RuW2Ta3(101) surface [P4/mmm], 12.1 Å thin film | r2SCAN+SOC | electronic density of states near the Fermi level (within about 0.2 eV) 0.622 states/eV per atom
TiNd2MgO6(010) surface [P21/c], 5.6 Å thin film | PBEsol | valence band maximum below the vacuum level 3.83 eV